DFT results

trigonal WMoS2Se2 (P3m1), +1.5% biaxial (0001) strain at constant perpendicular cell length by optB86b-vdW (remark: doubtful) => electron effective mass m* 0.61 m0
ScGaSi2O7 (C2) by GGA-PBEsol => calculated electronic band gap 4.15 eV
orthorhombic Cd5S3SeTe (Imm2), P = 8 GPa by HSE06+D3(BJ) => calculated direct gap Eg,dir 1.672 eV
tetragonal TiHfCN (P4/mmm), (100) in-plane biaxial strain of -2.4% by WC => near-Fermi-level density of states (DOS, window half-width ≈ 0.2 eV) 0.298 states/eV per atom, Fermi-surface average of vF 6.602 10⁵ m/s